Calculated properties

At the HISS level, IrNi2 in I4/mmm shows an elastic tensor component C33 of 295.8 GPa, an elastic tensor component C44 of 205.1 GPa and a ν (Hill average) of 0.315. At the PBEsol level, AuHf4GeN2 in #187 shows an elastic tensor component C33 of 323.1 GPa, an elastic tensor component C44 of 102.2 GPa, a ν (Hill average) of 0.289, a polycrystalline longitudinal sound velocity of 4.746 km s⁻¹, a polycrystalline transverse sound velocity of 2.586 km s⁻¹ and a Debye temperature ΘD from the average sound velocity of 346.6 K. According to PBEsol, AgHg2TlS4 in I-42m has an elastic tensor component C33 of 69.73 GPa, an elastic tensor component C44 of 22.76 GPa and a ν (Hill average) of 0.383. At the PBEsol level, Ru5Zr4Y in #123 shows an elastic tensor component C33 of 324.8 GPa, an elastic tensor component C44 of 62.60 GPa, a ν (Hill average) of 0.303, a polycrystalline longitudinal sound velocity of 5.570 km s⁻¹, a polycrystalline transverse sound velocity of 2.959 km s⁻¹ and a Debye temperature ΘD from the average sound velocity of 380.6 K. According to LDA, VCu2S4 in #111 has an elastic tensor component C33 of 31.95 GPa, an elastic tensor component C44 of 1.03 GPa and a ν (Hill average) of 0.360. According to HSE06, Fe5Mn in #191 has an elastic tensor component C33 of 600.3 GPa, an elastic tensor component C44 of 138.6 GPa, a highest Gamma-point phonon wavenumber of the calculated cell of 354.5 cm⁻¹, a ν (Hill average) of 0.274, a polycrystalline longitudinal sound velocity of 7.772 km s⁻¹ and a polycrystalline transverse sound velocity of 4.334 km s⁻¹. According to PBEsol, La8As5P in I-4 has an elastic tensor component C33 of 132.0 GPa, an elastic tensor component C44 of 29.65 GPa and a ν (Hill average) of 0.274. According to PBEsol, ScYCS in #186 has an elastic tensor component C33 of 256.1 GPa, an elastic tensor component C44 of 85.31 GPa, a ν (Hill average) of 0.222, a polycrystalline longitudinal sound velocity of 7.254 km s⁻¹, a polycrystalline transverse sound velocity of 4.335 km s⁻¹ and a Debye temperature ΘD from the average sound velocity of 558.7 K. At the PBEsol level, CsScCdBr6 in P312 shows an elastic tensor component C33 of 14.30 GPa, an elastic tensor component C44 of 5.08 GPa, a ν (Hill average) of 0.340, a polycrystalline longitudinal sound velocity of 2.322 km s⁻¹, a polycrystalline transverse sound velocity of 1.143 km s⁻¹ and a Debye temperature ΘD from the average sound velocity of 113.8 K. According to PBEsol, ordered Hf0.5Ti1.5P in #107 has an elastic tensor component C33 of 337.6 GPa, an elastic tensor component C44 of 90.11 GPa, a ν (Hill average) of 0.270, a polycrystalline longitudinal sound velocity of 6.366 km s⁻¹, a polycrystalline transverse sound velocity of 3.573 km s⁻¹ and a Debye temperature ΘD from the average sound velocity of 479.9 K. At the PBEsol level, Rb2TeBr4I2 in #87 shows an elastic tensor component C33 of 19.34 GPa, an elastic tensor component C44 of 4.84 GPa, a ν (Hill average) of 0.317, a polycrystalline longitudinal sound velocity of 1.982 km s⁻¹, a polycrystalline transverse sound velocity of 1.027 km s⁻¹ and a Debye temperature ΘD from the average sound velocity of 102.6 K. At the PBEsol level, Hf4ZrC2N3 in I4mm shows an elastic tensor component C33 of 591.8 GPa, an elastic tensor component C44 of 162.1 GPa, a ν (Hill average) of 0.208, a polycrystalline longitudinal sound velocity of 6.540 km s⁻¹, a polycrystalline transverse sound velocity of 3.973 km s⁻¹ and a Debye temperature ΘD from the average sound velocity of 573.3 K. At the PBEsol level, AlIn2Zr3 in #123 shows an elastic tensor component C33 of 151.4 GPa, an elastic tensor component C44 of 87.36 GPa, a ν (Hill average) of 0.291, a polycrystalline longitudinal sound velocity of 4.937 km s⁻¹, a polycrystalline transverse sound velocity of 2.681 km s⁻¹ and a Debye temperature ΘD from the average sound velocity of 325.7 K. At the HSE06 level, InPdTiMg in #99 shows an elastic tensor component C33 of 101.3 GPa, an elastic tensor component C44 of 46.35 GPa and a ν (Hill average) of 0.304. According to PBEsol, RuCoYGe2 in #119 has an elastic tensor component C33 of 234.6 GPa, an elastic tensor component C44 of 75.61 GPa, a ν (Hill average) of 0.283, a polycrystalline longitudinal sound velocity of 5.539 km s⁻¹, a polycrystalline transverse sound velocity of 3.046 km s⁻¹ and a Debye temperature ΘD from the average sound velocity of 398.4 K. At the PBEsol level, Ni6Zn2Ge in P-62m shows an elastic tensor component C33 of 285.7 GPa, an elastic tensor component C44 of 57.83 GPa, a ν (Hill average) of 0.343, a polycrystalline longitudinal sound velocity of 5.550 km s⁻¹, a polycrystalline transverse sound velocity of 2.716 km s⁻¹ and a Debye temperature ΘD from the average sound velocity of 405.2 K. At the PBEsol level, ZnAl2SiAs4 in I-42m shows an elastic tensor component C33 of 110.8 GPa, an elastic tensor component C44 of 53.69 GPa, a ν (Hill average) of 0.264, a polycrystalline longitudinal sound velocity of 5.543 km s⁻¹, a polycrystalline transverse sound velocity of 3.140 km s⁻¹ and a Debye temperature ΘD from the average sound velocity of 370.1 K. According to PBEsol, YGe2TaO8 in #119 has an elastic tensor component C33 of 452.1 GPa, an elastic tensor component C44 of 79.09 GPa, a highest Gamma-point phonon wavenumber of the calculated cell of 880.4 cm⁻¹, a ν (Hill average) of 0.315, a polycrystalline longitudinal sound velocity of 7.011 km s⁻¹ and a polycrystalline transverse sound velocity of 3.646 km s⁻¹. According to PBEsol, ordered Zr0.5Ti1.5CS in #156 has an elastic tensor component C33 of 367.3 GPa, an elastic tensor component C44 of 170.2 GPa, a ν (Hill average) of 0.205, a polycrystalline longitudinal sound velocity of 8.479 km s⁻¹, a polycrystalline transverse sound velocity of 5.164 km s⁻¹ and a Debye temperature ΘD from the average sound velocity of 725.4 K. At the PBEsol level, Sc2Co3Al in P63/mmc shows an elastic tensor component C33 of 244.0 GPa, an elastic tensor component C44 of 34.61 GPa, a ν (Hill average) of 0.329, a polycrystalline longitudinal sound velocity of 6.177 km s⁻¹, a polycrystalline transverse sound velocity of 3.118 km s⁻¹ and a Debye temperature ΘD from the average sound velocity of 435.4 K. At the PBEsol level, Nb3TiC2N2 in #139 shows an elastic tensor component C33 of 693.0 GPa, an elastic tensor component C44 of 157.0 GPa, a ν (Hill average) of 0.242, a polycrystalline longitudinal sound velocity of 8.822 km s⁻¹, a polycrystalline transverse sound velocity of 5.144 km s⁻¹ and a Debye temperature ΘD from the average sound velocity of 776.0 K. At the PBEsol level, Pd6SiSb2 in #189 shows an elastic tensor component C33 of 159.6 GPa, an elastic tensor component C44 of 41.22 GPa, a ν (Hill average) of 0.392, a polycrystalline longitudinal sound velocity of 4.430 km s⁻¹, a polycrystalline transverse sound velocity of 1.866 km s⁻¹ and a Debye temperature ΘD from the average sound velocity of 249.1 K. At the PBEsol level, Cu2LaP2 in #129 shows an elastic tensor component C33 of 180.9 GPa, an elastic tensor component C44 of 72.39 GPa, a ν (Hill average) of 0.306, a polycrystalline longitudinal sound velocity of 5.307 km s⁻¹, a polycrystalline transverse sound velocity of 2.807 km s⁻¹ and a Debye temperature ΘD from the average sound velocity of 369.3 K. According to PBEsol, vanadium digermanide in #180 has an elastic tensor component C33 of 371.6 GPa, an elastic tensor component C44 of 108.7 GPa, a ν (Hill average) of 0.197, a polycrystalline longitudinal sound velocity of 6.287 km s⁻¹, a polycrystalline transverse sound velocity of 3.861 km s⁻¹ and a Debye temperature ΘD from the average sound velocity of 523.7 K.